Simulation summary

crystal	system	method	remark	result
dissociation of adsorbed HF into F* and H* on Rh(111) at a F precoverage of 11.9 nm⁻²	1.01 nm² cell	rev-vdW-DF2	this method missed its lab check on clean surfaces' barriers; an adsorbed state may be short-lived; the barrier may be too high, as the path starts above the reactants' lowest state; a lower path, on which other bonds change too, may exist; only an estimate, as no saddle converged	activation barrier from the adsorbed reactant 2.57 eV
the reaction Ni(CH2CHCH2)(Cp)* → Ni(Cp)* + CH2CHCH2* on Ni/Si-terminated NiSi(111) precovered with 3.5 CH3 per nm²	1.16 nm² cell	RPBE//rev-vdW-DF2	the layer rearranges into a higher form than its reference, and a lower one may exist; DFT didn't follow the whole path; the reactant is unbound in this method, so this means little	activation barrier from the adsorbed reactant 0.54 eV
the reaction Co(iPr-amd)2* → Co(iPr-amd)* + iPr-amd* on Si-terminated CoSi2(111) precovered with 4.0 CH3 per nm²	1.49 nm² cell, iPr-amd: N,N'-diisopropylacetamidinate	RPBE//rev-vdW-DF2	the surface itself rearranges; the program warned about an electronic state; a lower path may have been missed; DFT didn't follow the whole path; may be bound too weakly, as this method favours another spin; the reactant is unbound in this method, so this means little	activation barrier from the adsorbed reactant 4.27 eV
reaction Ir(C2H4)2(Cp)* → Ir(C2H4)(Cp)* + C2H4* on Ir(111) precovered with 5.6 CO per nm²	1.61 nm² cell	r2SCAN+rVV10//rev-vdW-DF2	the same calculation in rev-vdW-DF2 missed its lab check on clean surfaces' barriers; DFT didn't follow the whole path	activation barrier from the adsorbed reactant 1.23 eV; energy of the transition state relative to the gas-phase reactant -0.01 eV
reaction Mo((CH3)3CN)2* → Mo(CH3C(CH2)(CH3)N)((CH3)3CN)* + H* on Si-terminated Mo5Si3(110)	-	r2SCAN+rVV10//rev-vdW-DF2	the same calculation in rev-vdW-DF2 missed its lab check	activation barrier from the adsorbed reactant 1.62 eV
Al(CH3)2Cl* → Al(CH3)2* + Cl* on Al/Ni-terminated NiAl(110) with 7.5 preadsorbed CH3 per nm²	0.94 nm² cell	r2SCAN+rVV10//rev-vdW-DF2	the same calculation in rev-vdW-DF2 missed its lab check on clean surfaces' barriers; an adsorbed state may be short-lived; the layer has a lower arrangement that the search missed; the barrier may be far too high, as the path may not begin at the reactant's lowest pose; the layer rearranges into a higher form than its reference, and a lower one may exist	activation barrier from the adsorbed reactant 0.79 eV
*MoOCl4 → *MoCl4 + *O on CO*-precovered Mo(110), 10.7 CO* nm⁻²	1.12 nm² cell	rev-vdW-DF2	this method missed its lab check on clean surfaces' barriers; a pose with a barely broken bond is lower; an adsorbed state may be short-lived; it may split as it lands; the layer rearranges into a higher form than its reference, and a lower one may exist; only an estimate, as no saddle converged	activation barrier from the adsorbed reactant 0.06 eV
reaction Rh(CH2CHCH2)(CO)2* → Rh(CO)2* + CH2CHCH2* on Si-terminated MnP-type RhSi(011) (axes b < a < c) precovered with 3.8 N(CH3)2 per nm²	1.58 nm² cell	r2SCAN+rVV10//rev-vdW-DF2	the same calculation in rev-vdW-DF2 missed its lab check on clean surfaces' barriers; the saddle is mainly another motion than the bond's breaking	activation barrier from the adsorbed reactant 0.80 eV; energy of the transition state relative to the gas-phase reactant -1.81 eV; energy of the transition state less that on the clean surface, both relative to the gas 1.18 eV